YGaN2 (P4/mmm), at 3 GPa | DFT (LDA) (remark: doubtful) | DOS within ~0.2 eV of EF: 0.139 states/eV per atom
CrN (P-6m2), +1.12% shear strain between [1-100] and [11-20] | rev-vdW-DF2 | DOS within ~0.2 eV of EF: 0.696 states/eV per atom | mean Fermi velocity ⟨vF⟩: 3.307 10⁵ m/s | energy difference ΔE with respect to the unstrained lattice: 0.804 meV per atom | shear stress: 2.883 GPa
SnZrS2Se2 (P-3m1), at the lattice parameters of ZrTiS2Se2 | vdW-DF | DOS within ~0.2 eV of EF: 0.054 states/eV per atom
Ba2NaRuO6 (Fm-3m) | DFT (PBEsol) | DOS within ~0.2 eV of EF: 0.491 states/eV per atom | degree of spin polarisation around EF: 18.36 % | largest on-site spin moment: 0.135 Bohr magnetons
NbWO4 (Cmmm), +1.6% biaxial strain in the (001) plane | DFT (PBE) (remark: doubtful: the average over energy may be far from the value at the Fermi level itself, and can even change the other way) | DOS within ~0.2 eV of EF: 0.508 states/eV per atom
CuNi (P4/mmm), at the lattice parameters of AuCu | DFT (PBE) | DOS within ~0.2 eV of EF: 1.585 states/eV per atom | mean Fermi velocity ⟨vF⟩: 2.131 10⁵ m/s | degree of spin polarisation around EF: -69.91 % | Hill shear modulus: 17.96 GPa | Hill-averaged Young's modulus: 43.36 GPa | elastic stiffness coefficient c11: 39.05 GPa; vs experimental value: Cu0.5Ni0.5 (alloy, Fm-3m): Young's modulus = 200 GPa (film, homogeneous annealed foil, (111) texture, in-plane, microtensile test)
SnGe2Si5 (P3m1) | PBEsol+SOC | DOS within ~0.2 eV of EF: 0.119 states/eV per atom
Co2Te3 (R-3) | WC | DOS within ~0.2 eV of EF: 0.724 states/eV per atom | degree of spin polarisation around EF: -25.27 % | largest on-site spin moment: 0.754 Bohr magnetons
SnTi2PbSe6 (P4/mmm) | PW91 (remark: doubtful) | DOS within ~0.2 eV of EF: 0.472 states/eV per atom
WTaHfC (P-6m2) | vdW-DF2 | DOS within ~0.2 eV of EF: 0.880 states/eV per atom
Al4Cu3Pt (P4/mmm), ε_biax = +3% in the (001) plane, all other strains zero | DFT (PBE) | DOS within ~0.2 eV of EF: 0.261 states/eV per atom
ordered PtGe0.5Si0.5 (Pmn21), (010)-plane biaxial strain: +0.75% | AM05 (remark: doubtful: the k-mesh, or the interpolation on it, may be too coarse) | DOS within ~0.2 eV of EF: 0.250 states/eV per atom